DFT results

r²SCAN gives wurtzite-kesterite Cu2S4SiZn a single-axis r.m.s. amplitude of vibration of Si at 0 K of 4.7 pm, a single-axis r.m.s. amplitude of vibration of Si at 300 K of 7.9 pm, a single-axis r.m.s. amplitude of vibration of S at 0 K of 4.9 pm, a single-axis r.m.s. amplitude of vibration of S at 300 K of 8.6 pm, a single-axis r.m.s. amplitude of vibration of Cu at 0 K of 5.2 pm and a single-axis r.m.s. amplitude of vibration of Cu at 300 K of 11.7 pm.